{"formula": "LaRh2Ge2", "sg": "I4/mmm, No. 139", "case": "at the r2SCAN equilibrium geometry", "xc": "HSE06 + Boltzmann transport with a constant mean free path", "remark": "the same calculation in r2SCAN missed its lab check; so anisotropic that a polycrystal's value can lie far from the mean", "Hall carrier density at 295 K from the absolute value of the average Hall coefficient [×10²² cm⁻³]": 3.12, "295 K Hall mobility per nm of MFP [cm2/V·s]": 1.08}